bare Ru(0001), Pt atom (bonded to 4 C, and to 3 Ru of the surface) of intact adsorbed Pt(MeCp)Me3, coverage 0.99 per nm² by r2SCAN+rVV10 (remark: partly dissociated, with a bond stretched by over 18%; at best metastable, as a reacted form is lower) -> shortest Pt–C bond length 2.11 Å, longest Pt–C bond length 2.21 Å, shortest Pt(adsorbate)–Ru(surface) bond length 2.66 Å, max. Pt-Ru bond length (adsorbate-substrate) 2.86 Å, height above the topmost non-hydrogen atom of the adsorbate-free surface 2.3 Å